According to r2SCAN+U, Li2TiVO4 (P2/m) has a m*_DOS (electrons) of 2.1 m0, an effective density of states in the conduction band at 300 K of 7.7e+19 cm^-3, a separation between the lowest conduction band and the next one of the same spin of 0.63 eV, a hole mass of 4.1 m0, a valence-band density-of-states effective mass of 7.4 m0 and an effective density of states in the valence band at 300 K of 5.1e+20 cm^-3. According to r2SCAN+rVV10, Cs4SeF2 (Cmcm) has a m*_DOS (electrons) of 0.42 m0, an effective density of states in the conduction band at 300 K of 6.9e+18 cm^-3, a ΔE to next CB of 0.48 eV, a hole mass of 3.6 m0, a valence-band density-of-states effective mass of 7.4 m0 and an effective density of states in the valence band at 300 K of 5e+20 cm^-3. At the r2SCAN+rVV10 level, RbIn4I5 (I4/m) shows a m*_DOS (electrons) of 1.0 m0, an effective density of states in the conduction band at 300 K of 2.6e+19 cm^-3, a ΔE to next CB of 0.34 eV, a hole mass of 0.50 m0, a valence-band density-of-states effective mass of 1.4 m0 and an effective density of states in the valence band at 300 K of 4.2e+19 cm^-3. According to r2SCAN+U, KMnH2BP2O9 (P21/c) has a m*_DOS (electrons) of 0.55 m0, an effective density of states in the conduction band at 300 K of 1e+19 cm^-3, a separation between the lowest conduction band and the next one of the same spin of 0.48 eV, a valence-band density-of-states effective mass of 18 m0, an effective density of states in the valence band at 300 K of 2e+21 cm^-3 and a ΔE to next VB (same spin) of 0.00 eV. At the DFT (r2SCAN) level, Na2BiIO6 (P21/c) shows a m*_DOS (electrons) of 0.69 m0, an effective density of states in the conduction band at 300 K of 1.4e+19 cm^-3, a ΔE to next CB of 0.02 eV, a hole mass of 1.6 m0, a valence-band density-of-states effective mass of 2.6 m0 and an effective density of states in the valence band at 300 K of 1.1e+20 cm^-3. At the DFT (r2SCAN) level, Na3PtF7 (Cm) shows a m*_DOS (electrons) of 5.2 m0, an effective density of states in the conduction band at 300 K of 3e+20 cm^-3, a ΔE to next CB of 0.16 eV, a valence-band density-of-states effective mass of 23 m0, an effective density of states in the valence band at 300 K of 2.9e+21 cm^-3 and a VB1–VB2 splitting of 0.27 eV. At the DFT (r2SCAN) level, RbY(SeO3)2 (Pnma) shows a m*_DOS (electrons) of 8.6 m0, an effective density of states in the conduction band at 300 K of 6.3e+20 cm^-3, a ΔE to next CB of 0.00 eV, a hole mass of 2.6 m0, a valence-band density-of-states effective mass of 3.0 m0 and an effective density of states in the valence band at 300 K of 1.3e+20 cm^-3. According to r2SCAN+rVV10, SbSF (Pnma) has a m*_DOS (electrons) of 0.70 m0, an effective density of states in the conduction band at 300 K of 1.5e+19 cm^-3, a ΔE to next CB of 0.02 eV, a hole mass of 1.4 m0, a valence-band density-of-states effective mass of 2.5 m0 and an effective density of states in the valence band at 300 K of 9.7e+19 cm^-3. According to DFT (r2SCAN), Pm2Hf2O7 (Fd-3m) has a m*_DOS (electrons) of 0.67 m0, an effective density of states in the conduction band at 300 K of 1.4e+19 cm^-3, a ΔE to next CB of 0.83 eV, a hole mass of 1.5 m0, a valence-band density-of-states effective mass of 3.9 m0 and an effective density of states in the valence band at 300 K of 1.9e+20 cm^-3. According to DFT (r2SCAN), K2LiBe2F7 (P-421m) has a m*_DOS (electrons) of 0.64 m0, an effective density of states in the conduction band at 300 K of 1.3e+19 cm^-3, a ΔE to next CB of 1.85 eV, a hole mass of 13 m0, a valence-band density-of-states effective mass of 12 m0 and an effective density of states in the valence band at 300 K of 1e+21 cm^-3. At the r2SCAN+rVV10 level, Cs2CdCrS4 (Fddd) shows a m*_DOS (electrons) of 5.2 m0, an effective density of states in the conduction band at 300 K of 2.9e+20 cm^-3, a separation between the lowest conduction band and the next one of the same spin of 0.00 eV, a hole mass of 13 m0, a valence-band density-of-states effective mass of 7.3 m0 and an effective density of states in the valence band at 300 K of 5e+20 cm^-3. According to r2SCAN+rVV10, KNa2Sb (Fm-3m) has a m*_DOS (electrons) of 0.14 m0, an effective density of states in the conduction band at 300 K of 1.3e+18 cm^-3, a ΔE to next CB of 1.56 eV, a hole mass of 0.90 m0, a valence-band density-of-states effective mass of 1.7 m0 and an effective density of states in the valence band at 300 K of 5.6e+19 cm^-3. At the r2SCAN+rVV10 level, RbYPo2 (R-3m) shows a m*_DOS (electrons) of 1.4 m0, an effective density of states in the conduction band at 300 K of 4.2e+19 cm^-3, a ΔE to next CB of 1.64 eV, a hole mass of 0.46 m0, a valence-band density-of-states effective mass of 0.91 m0 and an effective density of states in the valence band at 300 K of 2.2e+19 cm^-3. According to r2SCAN+rVV10, Ag2Al2TeSe3 (C2) has a m*_DOS (electrons) of 0.16 m0, an effective density of states in the conduction band at 300 K of 1.6e+18 cm^-3, a ΔE to next CB of 0.93 eV, a hole mass of 0.88 m0, a valence-band density-of-states effective mass of 1.1 m0 and an effective density of states in the valence band at 300 K of 2.7e+19 cm^-3. At the DFT (r2SCAN) level, CsRbSrF4 (I4mm) shows a m*_DOS (electrons) of 0.52 m0, an effective density of states in the conduction band at 300 K of 9.3e+18 cm^-3, a ΔE to next CB of 1.51 eV, a valence-band density-of-states effective mass of 42 m0, an effective density of states in the valence band at 300 K of 6.8e+21 cm^-3 and a VB1–VB2 splitting of 0.14 eV. According to r2SCAN+rVV10, MoTeSe (P63mc) has a m*_DOS (electrons) of 2.0 m0, an effective density of states in the conduction band at 300 K of 6.9e+19 cm^-3, a ΔE to next CB of 0.42 eV, a hole mass of 1.1 m0, a valence-band density-of-states effective mass of 1.1 m0 and an effective density of states in the valence band at 300 K of 3.1e+19 cm^-3.